Calculations on a mercury dopant on an aluminum site in Ta2AuAl in #123 (1 in 8) with r²SCAN yield a substitution energy of 1.8 eV.
Calculations on a (100) film of Pt2Al (about 11 Å thick, with Au for the outermost Pt) with PBEsol yield an E_vac − E_F of 4.8 eV.
Calculations on a 2D sheet of Bi2S2Se in #166 (1 layer) with TASK yield an EA of 4.6 eV.
Calculations on a neutral Te-on-Cr antisite in PdCr2Te4 in I41/amd (28-atom cell) with PBEsol yield a D(E) averaged from about 0.4 eV below to about 0.4 eV above E_F of 0.469 states/eV per atom, a spin polarization P close to the Fermi level of 22.71 %, a net spin magnetization integrated over the cell of 17.54 μB and a maximum atom-resolved spin moment of 2.789 μB.
Calculations on a gold dopant on a copper site in Y2PdCuAl4 in #38 (1 in 4) with PET-OMat-S (machine-learned potential) yield a substitution energy of -1.0 eV.
Calculations on the (100) surface of CdSbP in C2 (4.4 Å film) with HSE06 yield an IP of 4.8 eV.
Calculations on Ga substituting for Sn in Sn2Si3C2Ge3 in C2 (1 in 6) with LDA yield a calculated E_LUMO − E_HOMO of 0.000 eV.
Calculations on the (1 1 0) face of AuZn4Ga in #123 (7.3 Å film) with r2SCAN+SOC yield a surface energy σ of 0.5 J m⁻².